First-principles data

Calculations on tetragonal BaGa6 [P4/mmm] with r2SCAN yield a net magnetic moment μ of 0.0 μB per atom.

With r2SCAN, we obtain for tetragonal LiTlI [P4/nmm] (wavelength: 633, thickness: 10) a colour coordinate b* of 1, a metric chroma (C*) of 18, a flat-surface solar absorptance of 51 %, a daylight transmittance at a film thickness of 10 nm of 52 %, a width of the photon-energy range with indefinite permittivity of 0.45 eV and a reflectance contrast between polarisations at 633 nm of 26 points.